crystal, system, functional, remark, result
MoO2Cl2 adsorbed on Mo(110) precovered with 5.3 Cl per nm², 1.12 nm² cell, rev-vdW-DF2, "the layer rearranges into a higher form than its reference, and a lower one may exist; an adsorbed state may be short-lived; it may split as it lands", shortest bond from adsorbate Mo to surface Mo 2.53 Å; shortest Cl–Mo bond length between adsorbate and surface 2.59 Å; shortest O–Mo bond length between adsorbate and surface 2.06 Å; longest Mo–Cl bond in the adsorbed species 2.44 Å; longest Mo–O bond in the adsorbed species 2.13 Å
Mo(NH)F3 adsorbed on Mo/N-terminated β-Mo2N(001), -, rev-vdW-DF2, -, shortest bond from adsorbate Mo to surface Mo 2.77 Å; shortest F–Mo bond length between adsorbate and surface 2.11 Å; shortest N–Mo bond length between adsorbate and surface 2.04 Å; longest Mo–F bond in the adsorbed species 2.06 Å; Mo–N bond distance in the adsorbate 1.86 Å; N–H bond distance in the adsorbate 1.02 Å